Crystal, Space group, Functional, Theoretical excess of the least direct gap over the band gap in TASK [eV]
hexagonal BaAl2O4, P63, TASK, 0.04